AuFeOTe [Cmme], -1.5% biaxial strain in the (001) plane by DFT-PBE => lattice parameter a 5.498 Å, b lattice parameter 5.584 Å, lattice parameter c 9.851 Å, density 8.705 g cm⁻³, mean nearest-neighbour (NN) spacing 2.411 Å, distance from tellurium to the closest atom in its first coordination shell 2.890 Å
B2 N1 P1 [P-6m2] by PET-MAD-S 1.6+D3(BJ) (machine-learned potential) => elastic stiffness coefficient c44 8.77 GPa, isotropic Poisson ratio (VRH) 0.301